Relaxed structures from a DFT study of the Ga vacancy at the Ga core of the 30° Shockley partial in GaP (F-43m)

They can include metastable forms and reference structures, such as a clean host or a free molecule. Learned potentials proposed many of the starting structures, and made any amorphous part.

The defect in the dipole's cell (Ga287P288, charge -3), relaxed in r2SCAN:
575
Lattice="20.6184 -18.908 0.9328 19.5518 18.908 -0.8187 0 0 15.4207" pbc="T T T"
P 12.015 9.051 -0.343
Ga 27.638 9.811 -0.275
P 16.536 5.898 -0.172
Ga 25.476 6.645 -0.19
P 18.744 9.032 -0.154
P 25.42 9.017 -0.198
Ga 14.262 9.832 -0.222
P 14.285 12.195 -0.198
P 21.075 2.743 -0.062
Ga 16.602 3.541 -0.108
Ga 23.31 3.516 -0.085
P 23.236 5.882 -0.139
Ga 18.775 6.672 -0.14
Ga 20.978 9.809 -0.148
P 20.972 12.172 -0.116
Ga 16.528 12.977 -0.125
Ga 23.196 12.953 -0.144
P 23.213 15.317 -0.072
Ga 21.187 0.386 0.048
P 16.59 15.336 -0.044
Ga 18.83 16.136 -0.018
P 12.471 -0.441 0.141
Ga 14.627 0.398 0.054
Ga 25.832 -2.716 0.23
Ga 12.491 -2.811 0.278
P 28.167 -6.662 0.388
P 30.423 -3.435 0.387
Ga 10.315 -6.068 0.451
Ga 30.406 -5.811 0.48
P 10.345 -3.747 0.457
P 8.069 -6.744 0.571
Ga 5.865 -2.792 0.688
Ga 32.688 -2.669 0.825
P 5.908 -0.411 0.823
Ga 3.759 0.425 0.927
P 39.642 -0.405 1.058
Ga 37.43 0.399 1.111
P 32.847 -0.336 1.217
P 4.057 2.775 1.153
Ga 6.325 3.547 1.218
P 6.382 5.91 1.318
P 30.781 2.919 1.391
Ga 32.997 3.557 1.425
P 33.167 5.928 1.456
Ga 8.636 6.671 1.499
Ga 28.82 6.676 1.51
P 9.214 -0.601 1.617
P 10.985 2.701 1.626
P 28.743 9.05 1.632
Ga 10.893 9.873 1.559
Ga 13.214 3.534 1.734
Ga 26.664 3.486 1.693
P 13.162 5.896 1.66
P 26.586 5.878 1.722
Ga 15.405 6.681 1.741
P 15.387 9.042 1.719
Ga 24.316 9.798 1.734
P 17.725 2.748 1.844
P 19.89 5.887 1.796
Ga 22.126 6.659 1.784
P 22.086 9.024 1.775
Ga 17.627 9.821 1.771
P 17.638 12.183 1.804
P 24.298 12.163 1.766
Ga 19.871 12.968 1.822
P 28.899 -0.367 1.876
Ga 24.548 0.399 1.93
P 24.414 2.751 1.852
Ga 19.957 3.527 1.853
P 19.919 15.331 1.901
Ga 22.145 16.129 1.883
P 15.649 -0.399 2.035
P 22.327 -0.402 1.977
Ga 11.305 0.375 1.995
Ga 17.863 0.392 1.993
P 18 -16.141 2.112
Ga 20.216 -15.347 2.085
P 20.231 -3.545 2.108
Ga 15.775 -2.76 2.134
Ga 22.458 -2.755 2.108
P 20.288 -12.984 2.161
Ga 15.814 -12.208 2.215
Ga 22.514 -12.197 2.173
P 15.856 -9.839 2.242
P 22.544 -9.834 2.201
Ga 18.069 -9.054 2.202
Ga 24.779 -9.045 2.245
P 18.061 -6.69 2.187
P 24.776 -6.685 2.219
Ga 20.282 -5.904 2.171
P 13.57 -3.563 2.223
P 26.976 -3.525 2.196
Ga 29.206 -2.663 2.233
Ga 30.931 0.757 2.218
Ga 13.606 -5.929 2.262
Ga 27.012 -5.879 2.288
Ga 9.19 -2.893 2.309
P 29.278 -9.858 2.391
Ga 11.409 -9.095 2.36
P 11.402 -6.732 2.399
P 31.532 -6.658 2.443
Ga 6.962 -5.969 2.511
P 6.975 -3.61 2.562
Ga 7.215 0.392 2.63
Ga 33.784 -5.897 2.651
P 33.835 -3.54 2.731
Ga 36.097 -2.766 2.825
P 2.735 -0.408 2.86
Ga 0.533 0.404 2.913
P 36.328 -0.411 3.021
Ga 34.125 0.382 3.107
P 7.498 2.713 3.133
P 34.22 2.764 3.29
Ga 29.951 3.65 3.438
Ga 32.076 6.693 3.402
Ga 9.777 3.451 3.478
P 9.773 5.841 3.459
P 29.847 5.995 3.512
P 12.015 9.049 3.513
Ga 12.013 6.671 3.562
Ga 25.477 6.658 3.635
Ga 14.26 9.835 3.634
Ga 27.644 9.817 3.565
P 14.35 2.744 3.705
P 27.739 2.767 3.686
P 16.53 5.891 3.685
P 23.24 5.887 3.713
Ga 18.77 6.669 3.716
P 18.745 9.032 3.701
P 25.423 9.028 3.654
Ga 20.98 9.812 3.705
P 14.278 12.2 3.66
P 20.983 12.178 3.738
Ga 16.522 12.976 3.733
Ga 23.211 12.963 3.71
Ga 27.82 0.398 3.816
P 21.075 2.745 3.794
Ga 16.592 3.53 3.752
Ga 23.302 3.523 3.762
P 16.575 15.335 3.82
P 23.258 15.332 3.78
Ga 18.812 16.133 3.841
P 19.003 -0.401 3.913
P 25.614 -0.397 3.905
Ga 14.474 0.392 3.933
Ga 21.215 0.388 3.892
P 21.33 -16.137 4.006
Ga 23.564 -15.339 4.02
Ga 19.112 -2.759 4.026
P 12.23 -0.417 4.04
Ga 16.869 -15.356 4.054
P 16.948 -12.988 4.124
P 23.637 -12.978 4.104
Ga 19.162 -12.202 4.096
P 19.191 -9.836 4.126
Ga 21.416 -9.049 4.125
P 21.407 -6.688 4.108
Ga 16.945 -5.912 4.116
Ga 23.639 -5.901 4.131
P 16.898 -3.55 4.057
P 23.588 -3.545 4.06
Ga 12.438 -2.774 4.138
Ga 25.822 -2.739 4.088
Ga 25.877 -12.194 4.168
P 25.913 -9.828 4.186
Ga 14.743 -9.066 4.179
P 14.733 -6.703 4.174
P 28.171 -6.659 4.242
P 30.44 -3.434 4.236
P 12.538 -9.858 4.262
Ga 28.157 -9.033 4.292
Ga 10.26 -5.912 4.313
Ga 30.413 -5.812 4.333
P 10.22 -3.512 4.327
P 8.061 -6.726 4.427
Ga 5.937 -2.792 4.537
P 6.189 -0.421 4.632
Ga 32.729 -2.718 4.667
Ga 3.941 0.397 4.749
Ga 31.005 0.632 4.696
P 39.58 -0.406 4.927
Ga 37.373 0.401 4.991
P 4.09 2.762 4.998
P 33.062 -0.409 5.062
Ga 6.344 3.536 5.058
P 6.392 5.903 5.162
Ga 33.17 3.59 5.257
P 33.197 5.947 5.323
Ga 8.641 6.671 5.348
P 30.975 2.874 5.408
Ga 10.894 9.874 5.414
P 10.941 2.676 5.506
P 13.15 5.879 5.52
Ga 28.773 6.708 5.465
P 28.74 9.066 5.491
Ga 13.193 3.51 5.599
Ga 26.634 3.528 5.6
P 26.562 5.896 5.578
Ga 15.397 6.671 5.596
Ga 22.126 6.66 5.637
P 15.384 9.035 5.572
P 22.084 9.023 5.631
Ga 17.626 9.816 5.625
Ga 24.312 9.794 5.59
P 24.292 12.157 5.627
P 29.067 -0.333 5.736
P 17.728 2.748 5.697
P 24.407 2.748 5.702
Ga 19.958 3.527 5.709
P 19.892 5.887 5.651
P 17.64 12.179 5.655
Ga 19.873 12.967 5.672
P 19.926 15.33 5.745
Ga 22.152 16.134 5.723
P 15.67 -0.405 5.832
P 22.303 -0.403 5.847
Ga 17.878 0.391 5.815
Ga 24.514 0.391 5.817
Ga 20.211 -15.345 5.942
P 17.991 -16.139 5.967
P 20.285 -12.982 6.017
Ga 22.511 -12.19 6.029
P 18.06 -6.688 6.047
Ga 20.282 -5.903 6.03
P 13.573 -3.57 6.045
P 20.228 -3.544 5.969
P 26.996 -3.512 6.05
Ga 15.776 -2.765 5.973
Ga 22.454 -2.757 5.968
Ga 11.174 0.365 6.045
Ga 15.85 -12.193 6.07
P 15.861 -9.83 6.102
P 22.545 -9.828 6.056
Ga 18.076 -9.05 6.06
Ga 24.781 -9.04 6.102
P 24.783 -6.678 6.074
Ga 13.611 -5.934 6.102
Ga 27.023 -5.872 6.142
Ga 29.237 -2.656 6.086
P 29.28 -9.858 6.244
Ga 11.416 -9.097 6.188
P 11.404 -6.738 6.19
P 31.53 -6.658 6.3
Ga 6.955 -5.98 6.378
Ga 9.157 -2.89 6.376
Ga 33.782 -5.897 6.518
P 6.95 -3.626 6.457
P 33.828 -3.54 6.611
P 2.767 -0.401 6.648
Ga 36.087 -2.759 6.692
Ga 0.559 0.404 6.72
Ga 7.083 0.411 6.684
P 36.276 -0.4 6.918
Ga 34.055 0.42 7.034
P 7.46 2.742 7.011
P 9.155 -0.595 7.063
P 34.234 2.783 7.177
Ga 9.754 3.47 7.347
P 9.764 5.853 7.317
Ga 32.084 6.705 7.275
Ga 29.91 3.576 7.378
P 29.868 5.943 7.385
Ga 12.01 6.674 7.418
P 12.015 9.051 7.368
Ga 27.632 9.81 7.435
P 16.536 5.898 7.539
Ga 25.463 6.654 7.519
P 25.416 9.019 7.512
Ga 14.262 9.83 7.489
P 14.286 12.193 7.514
Ga 27.891 0.425 7.628
P 14.371 2.744 7.558
P 27.713 2.775 7.553
Ga 16.6 3.54 7.604
Ga 23.307 3.522 7.63
P 23.232 5.884 7.571
Ga 18.774 6.672 7.571
P 18.743 9.033 7.557
Ga 20.976 9.809 7.563
P 20.971 12.173 7.595
Ga 16.53 12.975 7.585
Ga 23.195 12.952 7.567
P 23.213 15.317 7.638
P 25.666 -0.387 7.737
P 21.076 2.743 7.651
P 16.593 15.333 7.667
Ga 18.833 16.134 7.693
P 18.967 -0.398 7.776
Ga 14.626 0.397 7.764
Ga 21.188 0.385 7.761
P 21.341 -16.138 7.85
Ga 16.893 -15.353 7.919
Ga 23.575 -15.341 7.862
P 16.882 -3.545 7.915
P 23.597 -3.539 7.914
Ga 19.1 -2.757 7.883
Ga 25.832 -2.735 7.941
P 12.47 -0.442 7.852
P 16.954 -12.985 7.987
P 23.64 -12.98 7.95
Ga 19.17 -12.2 7.955
Ga 25.883 -12.203 8.017
P 19.196 -9.835 7.983
P 25.914 -9.835 8.04
Ga 14.738 -9.061 8.04
Ga 21.42 -9.047 7.982
P 14.718 -6.696 8.033
P 21.412 -6.686 7.963
Ga 16.935 -5.908 7.974
Ga 23.644 -5.896 7.986
Ga 12.491 -2.812 7.989
P 12.521 -9.835 8.122
Ga 28.156 -9.038 8.146
P 28.167 -6.664 8.099
P 30.427 -3.442 8.1
Ga 10.315 -6.069 8.162
Ga 30.409 -5.82 8.192
P 10.344 -3.748 8.167
P 8.069 -6.747 8.281
Ga 5.864 -2.791 8.398
Ga 32.697 -2.686 8.534
P 5.908 -0.41 8.533
Ga 3.758 0.425 8.638
P 39.649 -0.407 8.767
Ga 37.44 0.396 8.823
P 32.872 -0.351 8.923
P 4.057 2.776 8.864
Ga 6.325 3.547 8.929
P 6.382 5.909 9.029
Ga 33.155 3.584 9.145
P 33.192 5.942 9.189
Ga 8.636 6.671 9.21
P 9.214 -0.602 9.327
P 10.984 2.7 9.336
P 30.947 2.89 9.324
Ga 28.781 6.7 9.347
P 28.743 9.06 9.346
Ga 10.894 9.872 9.27
Ga 13.213 3.534 9.445
P 13.162 5.896 9.371
P 26.568 5.892 9.444
P 15.387 9.042 9.43
Ga 26.65 3.524 9.524
P 19.891 5.887 9.507
Ga 15.404 6.681 9.452
Ga 22.126 6.661 9.503
P 22.085 9.024 9.487
Ga 17.627 9.821 9.482
Ga 24.314 9.797 9.452
P 17.638 12.183 9.515
P 24.297 12.162 9.477
Ga 19.871 12.968 9.533
P 28.887 -0.381 9.605
P 17.725 2.748 9.554
P 24.419 2.749 9.564
Ga 19.957 3.527 9.568
P 19.919 15.33 9.613
Ga 22.145 16.129 9.594
P 15.649 -0.399 9.745
P 22.328 -0.4 9.69
Ga 11.304 0.375 9.705
Ga 17.863 0.392 9.705
Ga 24.551 0.392 9.663
P 18.015 -16.143 9.822
Ga 20.229 -15.346 9.793
P 20.232 -3.543 9.819
Ga 15.775 -2.761 9.845
Ga 22.46 -2.754 9.822
P 20.291 -12.984 9.873
Ga 15.847 -12.196 9.932
Ga 22.517 -12.196 9.884
P 22.545 -9.833 9.912
Ga 18.076 -9.05 9.914
P 18.062 -6.688 9.898
P 24.776 -6.685 9.93
Ga 20.285 -5.902 9.883
P 13.57 -3.564 9.933
P 26.975 -3.528 9.91
P 15.86 -9.833 9.956
Ga 24.78 -9.046 9.956
Ga 13.607 -5.93 9.975
Ga 27.013 -5.883 10
Ga 9.19 -2.893 10.019
Ga 29.209 -2.688 9.953
Ga 30.949 0.633 9.968
P 29.278 -9.858 10.103
Ga 11.417 -9.093 10.087
P 11.401 -6.733 10.11
P 31.532 -6.66 10.156
Ga 6.961 -5.968 10.223
P 6.974 -3.61 10.271
Ga 7.215 0.392 10.341
Ga 33.785 -5.899 10.363
P 33.837 -3.543 10.446
Ga 36.101 -2.77 10.536
P 2.735 -0.408 10.571
Ga 0.534 0.404 10.627
P 36.341 -0.417 10.731
Ga 34.141 0.375 10.823
P 7.498 2.714 10.844
P 34.251 2.754 11.027
Ga 9.777 3.45 11.189
P 9.773 5.841 11.17
Ga 32.083 6.692 11.155
P 12.015 9.049 11.225
P 29.854 5.997 11.278
Ga 12.013 6.671 11.273
Ga 14.259 9.835 11.346
Ga 27.644 9.816 11.299
P 14.35 2.744 11.415
P 27.751 2.772 11.447
Ga 29.966 3.653 11.359
P 16.531 5.891 11.395
P 23.243 5.885 11.427
Ga 18.771 6.669 11.428
Ga 25.48 6.657 11.397
P 18.745 9.032 11.411
P 25.424 9.027 11.368
Ga 20.98 9.812 11.419
P 14.278 12.2 11.372
P 20.983 12.178 11.448
Ga 16.521 12.976 11.445
Ga 23.21 12.963 11.422
P 21.083 2.746 11.502
Ga 16.592 3.53 11.462
Ga 23.315 3.521 11.497
P 16.574 15.335 11.534
P 23.258 15.333 11.49
P 19.005 -0.4 11.623
P 25.621 -0.393 11.628
Ga 14.474 0.392 11.643
Ga 21.218 0.39 11.609
Ga 27.83 0.401 11.567
Ga 18.811 16.133 11.553
P 21.33 -16.137 11.72
Ga 23.564 -15.339 11.732
Ga 19.113 -2.758 11.738
Ga 16.89 -15.356 11.766
P 16.952 -12.988 11.845
P 23.636 -12.978 11.816
Ga 19.165 -12.201 11.81
P 19.193 -9.835 11.838
Ga 21.417 -9.048 11.837
P 21.408 -6.687 11.819
Ga 16.946 -5.911 11.828
Ga 23.64 -5.899 11.843
P 16.899 -3.549 11.768
P 23.59 -3.543 11.772
Ga 12.438 -2.774 11.849
Ga 25.824 -2.737 11.808
P 12.23 -0.417 11.75
Ga 25.877 -12.194 11.879
P 25.913 -9.828 11.897
Ga 14.745 -9.065 11.899
P 14.734 -6.702 11.887
P 12.54 -9.858 11.982
Ga 28.157 -9.033 12.003
P 28.17 -6.659 11.954
Ga 10.26 -5.911 12.027
Ga 30.412 -5.81 12.045
P 10.22 -3.512 12.037
P 30.437 -3.432 11.954
P 8.061 -6.726 12.135
Ga 5.937 -2.792 12.247
P 6.189 -0.421 12.343
Ga 32.727 -2.703 12.377
Ga 31.04 0.747 12.443
Ga 3.94 0.397 12.46
P 39.578 -0.406 12.639
Ga 37.371 0.402 12.709
P 4.088 2.762 12.71
P 33.057 -0.398 12.768
Ga 6.343 3.536 12.769
P 6.392 5.903 12.872
Ga 33.076 3.557 12.966
P 33.184 5.93 13.06
Ga 8.641 6.671 13.058
Ga 10.893 9.876 13.124
P 10.942 2.676 13.216
P 13.15 5.88 13.23
P 28.742 9.059 13.206
P 30.917 2.895 13.314
Ga 13.194 3.51 13.31
P 26.585 5.885 13.303
Ga 15.397 6.671 13.307
Ga 28.821 6.689 13.304
P 15.384 9.035 13.283
P 22.085 9.022 13.341
Ga 17.626 9.817 13.336
Ga 24.315 9.793 13.308
P 24.292 12.157 13.337
P 17.73 2.749 13.405
P 24.432 2.755 13.42
Ga 19.961 3.527 13.419
P 19.893 5.887 13.36
Ga 22.128 6.658 13.355
P 17.64 12.179 13.366
Ga 19.873 12.967 13.383
Ga 22.151 16.134 13.434
P 15.671 -0.403 13.542
P 29.094 -0.304 13.462
Ga 17.878 0.392 13.525
Ga 24.522 0.402 13.548
Ga 26.698 3.502 13.45
P 19.925 15.331 13.457
P 22.309 -0.402 13.559
P 17.987 -16.139 13.689
Ga 20.206 -15.345 13.656
P 20.283 -12.982 13.731
Ga 22.51 -12.19 13.741
Ga 20.282 -5.903 13.741
P 20.229 -3.544 13.68
Ga 15.777 -2.764 13.684
Ga 22.455 -2.755 13.682
Ga 15.824 -12.203 13.789
P 15.859 -9.835 13.817
P 22.545 -9.827 13.768
Ga 18.071 -9.052 13.772
Ga 24.781 -9.038 13.813
P 18.06 -6.689 13.759
P 24.783 -6.677 13.785
Ga 13.611 -5.932 13.816
P 13.574 -3.567 13.755
P 26.998 -3.507 13.764
Ga 29.231 -2.624 13.797
Ga 11.174 0.366 13.755
Ga 11.411 -9.095 13.915
P 11.405 -6.736 13.9
Ga 27.023 -5.865 13.854
P 29.279 -9.858 13.955
P 31.529 -6.657 14.011
Ga 6.956 -5.98 14.09
Ga 9.158 -2.89 14.087
Ga 33.779 -5.891 14.228
P 6.95 -3.626 14.166
P 33.821 -3.534 14.323
Ga 36.08 -2.753 14.403
P 2.765 -0.4 14.36
Ga 0.557 0.404 14.432
Ga 7.084 0.411 14.395
P 36.263 -0.396 14.63
P 7.46 2.742 14.721
P 9.156 -0.595 14.773
Ga 34.041 0.443 14.752
P 34.199 2.797 14.896
P 9.765 5.853 15.027
Ga 31.966 6.679 14.99
Ga 9.755 3.47 15.058
P 29.874 5.712 15.098
Ga 12.01 6.675 15.128
Ga 27.9 0.558 15.336
P 14.373 2.745 15.268
P 27.946 2.875 15.296
P 25.694 -0.375 15.448
P 18.966 -0.398 15.486
P 21.336 -16.138 15.564
Ga 16.854 -15.356 15.635
Ga 23.571 -15.342 15.574
P 16.883 -3.543 15.625
P 23.599 -3.538 15.624
Ga 19.1 -2.756 15.593
P 16.945 -12.988 15.7
P 23.639 -12.98 15.661
Ga 19.158 -12.202 15.667
Ga 25.882 -12.203 15.727
P 19.193 -9.837 15.694
P 25.914 -9.834 15.75
Ga 21.417 -9.048 15.693
P 14.721 -6.694 15.744
P 21.411 -6.687 15.673
Ga 16.934 -5.906 15.684
Ga 23.642 -5.894 15.696
P 12.523 -9.843 15.832
Ga 14.726 -9.062 15.751
Ga 28.156 -9.036 15.856
